1. TaMnSi₄(100) surface (C2/m, No. 12), d_slab = 3.9 Å: PBEsol (remark: doubtful: it includes the strain energy of another functional's geometry) surface energy γ 2.06 J/m2
2. In₂Ga₂AsSc₃N₈ (Pm, No. 6): SCAN calculated energy band gap 0.00 eV
3. NaAuF4 (I4/mcm), neutral Na interstitial, 24-atom cell: PBE maximum host-atom displacement 0.331 angstrom
4. NaAlGe (P4/nmm), (100) surface, 6.2 Å film: PBE work function Φ 3.67 eV